Q: What does r2SCAN, quasi-harmonic to first order give for Hf4GeSi3 [No. 11]?
A: The αV/3 at 300 K (r2SCAN) is 8.0 10⁻⁶/K, the r2SCAN average linear TEC in the range 300–1000 K is 8.61 10⁻⁶/K, the mode-averaged Grüneisen parameter at 300 K calculated with the r²SCAN functional is 1.66 and the (∂P/∂T)_V at 300 K (r2SCAN) is 3.62 MPa/K.

Q: What does r2SCAN, quasi-harmonic to first order give for SrCu2GeSe4 [No. 40]?
A: The αV/3 at 300 K (r2SCAN) is 15.7 10⁻⁶/K, the mode-averaged Grüneisen parameter at 300 K calculated with the r²SCAN functional is 1.28, the (∂P/∂T)_V at 300 K (r2SCAN) is 2.11 MPa/K, the r2SCAN lattice thermal expansion coefficient (1/a)(da/dT) at 300 K is 14.0 10⁻⁶/K, the coefficient of thermal expansion αb in the b direction at 300 K calculated with r2SCAN is 21.6 10⁻⁶/K and the coefficient of linear thermal expansion parallel to c at 300 K from DFT with the r2SCAN functional is 11.4 10⁻⁶/K.